{"formula": "thermal ALD of W on W(110) from WO2Cl2, then SiH(CH3)3", "case": "doses: 10 Pa for 2 s then 100 Pa for 10 s, with 5 s purges", "xc": "a mean-field microkinetic model on rev-vdW-DF2 (worse than guessing on published processes)", "remark": "this model missed its lab check; some by-products' volatility is assumed; saturation is unsure, as dense layers rebuild the surface; no growth of W, with solid C favoured; that may be false, as this functional puts deposition too far uphill", "net W growth per cycle (100 °C) [atoms/nm²]": 0.00, "net W growth per cycle (200 °C) [atoms/nm²]": 0.00, "net W growth per cycle (300 °C) [atoms/nm²]": 0.0056}